## tetragonal BaCu5ZnP2 in P4/mmm, tetragonal
r2SCAN meta-GGA results
optical reflectivity R at 450 nm: 38 %
optical reflectivity R at 550 nm: 39 %
optical reflectivity R at 633 nm: 45 %
optical reflectivity R at 650 nm: 45 %

## monoclinic BaMgSiSe4 in P21/m, monoclinic
r²SCAN+SOC results
SOC-induced valence-band spin splitting: 0.00 meV
valence-band spin-splitting coefficient α: 0.00 eV Å
spin-orbit-induced spin splitting in the conduction band: 0.00 meV
linear spin-splitting coefficient of the conduction band: 0.00 eV Å

## tetragonal BiCoSbO6 in P42nm, tetragonal
r²SCAN+U results
elastic constant C11: 211 GPa
elastic constant C12: 144 GPa
elastic constant C13: 126 GPa
elastic constant C33: 362 GPa
elastic constant C44: 75.8 GPa
elastic constant C66: 165 GPa

## monoclinic BiNb2O6 in C2/m, monoclinic
r2SCAN meta-GGA results
remark: metallic, and in good metals electrons carry most of the heat
ratio of bulk to shear moduli (K/G): 2.43
longitudinal elastic wave velocity (vl): 5.53 km s⁻¹
vt: 2.85 km s⁻¹
Debye sound velocity vD: 3.19 km s⁻¹
θD: 392 K
lower limit of lattice thermal conductivity: 1.1 W/(m·K)